First-principles data

transition-state theory on optB88-vdW//r2SCAN+rVV10 run on Si(100)-(2×1), with one H on each dimer atom, carrying the product of Ru(dmbd)(CO)3 → Ru(dmbd)(CO)2* + CO, H2 adsorbed, 1.18 nm² cell (remark: not checked against measurements) finished: Arrhenius activation energy of molecular desorption (250 °C) = 0.01 eV, log10 of the rate constant of molecular desorption in s⁻¹ (150 °C) = 12.5, log10 of the rate constant of molecular desorption in s⁻¹ (250 °C) = 12.5, log10 of the rate constant of molecular desorption in s⁻¹ (350 °C) = 12.5, log10 of the rate constant of molecular desorption in s⁻¹ (450 °C) = 12.5
transition-state theory on r2SCAN+rVV10 run on bare W(110), tetrakis(dimethylamido)hafnium adsorbed on a full inhibitor layer of phenol (bound by phenol → C6H5O* + ½ H2; 2.7 per nm²), less one molecule per cell,, 1.48 nm² cell (remark: not checked against measurements; its electronic state is in doubt; with estimated vibrations) finished: Arrhenius activation energy of molecular desorption (250 °C) = 0.99 eV, log10 of the prefactor of molecular desorption in s⁻¹ (250 °C) = 19.1, log10 of the rate constant of molecular desorption in s⁻¹ (150 °C) = 7.3, log10 of the rate constant of molecular desorption in s⁻¹ (250 °C) = 9.6, log10 of the rate constant of molecular desorption in s⁻¹ (350 °C) = 11.1
transition-state theory on HSE06-D3(BJ)//r2SCAN+rVV10 run on amorphous Si3N4 with 4.3 NH2 and 4.3 NH per nm², Si(NCO)4 adsorbed, 1.16 nm² cell (remark: not checked against measurements; one patch of a glass that a learned potential made; the slab has a lower form) finished: Arrhenius activation energy of molecular desorption (250 °C) = 0.97 eV, log10 of the rate constant of molecular desorption in s⁻¹ (150 °C) = 7.8, log10 of the rate constant of molecular desorption in s⁻¹ (250 °C) = 10.1, log10 of the rate constant of molecular desorption in s⁻¹ (350 °C) = 11.5, log10 of the rate constant of molecular desorption in s⁻¹ (450 °C) = 12.6
transition-state theory on r2SCAN+rVV10 run on OH-terminated a-WO3 (4.1 OH/nm²) as a model for tungsten native oxide, H2O adsorbed on a full inhibitor layer of 3-hexyne (bound by hexyne + H* → C6H11*; 2.7 per nm²), 1.46 nm² cell (remark: this method missed its lab check on layers' densities and losses; one patch of a glass that a learned potential made) finished: Arrhenius activation energy of molecular desorption (250 °C) = 0.35 eV, log10 of the prefactor of molecular desorption in s⁻¹ (250 °C) = 15.5, log10 of the rate constant of molecular desorption in s⁻¹ (150 °C) = 11.3, log10 of the rate constant of molecular desorption in s⁻¹ (250 °C) = 12.1, log10 of the rate constant of molecular desorption in s⁻¹ (350 °C) = 12.6, log10 of the rate constant of molecular desorption in s⁻¹ (450 °C) = 13.0
transition-state theory on r2SCAN+rVV10 run on Cu2O(100), 5.6 bridging OH per nm², as native-oxide model for Cu, with O-MoOCl3* from MoOCl4 + O-H* → O-MoOCl3* + HCl, H2 adsorbed, 1.43 nm² cell (remark: not checked against measurements; the precursor's own reaction is doubtful) finished: Arrhenius activation energy of molecular desorption (250 °C) = 0.02 eV, log10 of the prefactor of molecular desorption in s⁻¹ (250 °C) = 12.3, log10 of the rate constant of molecular desorption in s⁻¹ (150 °C) = 12.1, log10 of the rate constant of molecular desorption in s⁻¹ (250 °C) = 12.2, log10 of the rate constant of molecular desorption in s⁻¹ (350 °C) = 12.2, log10 of the rate constant of molecular desorption in s⁻¹ (450 °C) = 12.2
transition-state theory on optB88-vdW//r2SCAN+rVV10 run on pristine Ru(0001), Co(CO)3(NO) adsorbed on a full inhibitor layer of (dimethylamino)trimethylsilane (bound by SiMe3(NMe2) → SiC5H14N* + ½ H2; 1.9 per nm²), less one molecule per cell,, 1.57 nm² cell (remark: not checked against measurements; with estimated vibrations) finished: Arrhenius activation energy of molecular desorption (250 °C) = 3.42 eV, log10 of the rate constant of molecular desorption in s⁻¹ (150 °C) = -21.1, log10 of the rate constant of molecular desorption in s⁻¹ (250 °C) = -13.3, log10 of the rate constant of molecular desorption in s⁻¹ (350 °C) = -8.1
transition-state theory on r2SCAN+rVV10 run on pristine Cu(110), MoO2Cl2 adsorbed on a full inhibitor layer of (dimethylamino)trimethylsilane (bound by SiMe3(NMe2) → SiC5H14N* + ½ H2; 1.9 per nm²), 1.08 nm² cell (remark: not checked against measurements; with estimated vibrations) finished: Arrhenius activation energy of molecular desorption (400 °C) = 1.67 eV, log10 of the prefactor of molecular desorption in s⁻¹ (400 °C) = 17.2, log10 of the rate constant of molecular desorption in s⁻¹ (250 °C) = 1.0, log10 of the rate constant of molecular desorption in s⁻¹ (400 °C) = 4.6, log10 of the rate constant of molecular desorption in s⁻¹ (550 °C) = 6.9
transition-state theory on optB88-vdW//r2SCAN+rVV10 run on amorphous SiO2 with 4.1 OH per nm², bis(N,N'-diisopropylacetamidinato)manganese adsorbed on a full inhibitor layer of (dimethylamino)trimethylsilane (bound by SiMe3(NMe2) + H* → SiC3H9* + C2H7N; 2.8 per nm²), less one molecule per cell,, 1.45 nm² cell (remark: not checked against measurements; crowded by its periodic images; one patch of a glass that a learned potential made; the slab has a lower form; with estimated vibrations) finished: Arrhenius activation energy of molecular desorption (250 °C) = 1.21 eV, log10 of the rate constant of molecular desorption in s⁻¹ (150 °C) = 5.6, log10 of the rate constant of molecular desorption in s⁻¹ (250 °C) = 8.3, log10 of the rate constant of molecular desorption in s⁻¹ (350 °C) = 10.2
transition-state theory on r2SCAN+rVV10 run on pristine Mo(110), MoO2Cl2 adsorbed on a full inhibitor layer of benzenethiol (bound by PhSH → C6H5S* + ½ H2; 2.0 per nm²), 1.54 nm² cell (remark: not checked against measurements; the inhibitors move aside, over an unknown barrier; with estimated vibrations) finished: Arrhenius activation energy of molecular desorption (400 °C) = 2.21 eV, log10 of the prefactor of molecular desorption in s⁻¹ (400 °C) = 18.2, log10 of the rate constant of molecular desorption in s⁻¹ (250 °C) = -3.2, log10 of the rate constant of molecular desorption in s⁻¹ (400 °C) = 1.6, log10 of the rate constant of molecular desorption in s⁻¹ (550 °C) = 4.6
transition-state theory on ωB97M-V//r2SCAN+rVV10 run on pristine amorphous HfO2, tetrakis(tert-butoxo)hafnium adsorbed, 1.19 nm² cell (remark: not checked against measurements; crowded by its periodic images; one patch of a glass that a learned potential made) finished: Arrhenius activation energy of molecular desorption (250 °C) = 3.95 eV, log10 of the rate constant of molecular desorption in s⁻¹ (150 °C) = -23.2, log10 of the rate constant of molecular desorption in s⁻¹ (250 °C) = -14.2, log10 of the rate constant of molecular desorption in s⁻¹ (350 °C) = -8.1, log10 of the rate constant of molecular desorption in s⁻¹ (450 °C) = -3.7
transition-state theory on r2SCAN+rVV10 run on bare TiN(100), tricarbonyl(trimethylenemethane)ruthenium adsorbed on a full inhibitor layer of dichlorodimethylsilane (bound by SiMe2Cl2 → SiC2H6Cl* + Cl*; 1.7 per nm²), less one molecule per cell,, 1.78 nm² cell (remark: not checked against measurements; its electronic state is in doubt; with estimated vibrations) finished: Arrhenius activation energy of molecular desorption (250 °C) = 1.16 eV, log10 of the prefactor of molecular desorption in s⁻¹ (250 °C) = 19.3, log10 of the rate constant of molecular desorption in s⁻¹ (150 °C) = 5.5, log10 of the rate constant of molecular desorption in s⁻¹ (250 °C) = 8.2, log10 of the rate constant of molecular desorption in s⁻¹ (350 °C) = 10.0
transition-state theory on optB88-vdW//r2SCAN+rVV10 run on OH-terminated amorphous Al2O3 (7.2 OH nm⁻²), bis(acetylacetonato)dioxomolybdenum adsorbed on a full inhibitor layer of bis(dimethylamino)dimethylsilane (bound by SiMe2(NMe2)2 + H* → SiC4H12N* + C2H7N; 1.8 per nm²), 1.11 nm² cell (remark: not checked against measurements; crowded by its periodic images; one patch of a glass that a learned potential made; the slab has a lower form; with estimated vibrations) finished: Arrhenius activation energy of molecular desorption (250 °C) = 0.92 eV, log10 of the rate constant of molecular desorption in s⁻¹ (150 °C) = 7.6, log10 of the rate constant of molecular desorption in s⁻¹ (250 °C) = 9.7, log10 of the rate constant of molecular desorption in s⁻¹ (350 °C) = 11.1